We ran DFT (r2SCAN) on tetragonal HgLaSc in P4/nmm, no. 129 and found that its formation enthalpy is -0.43 eV per atom.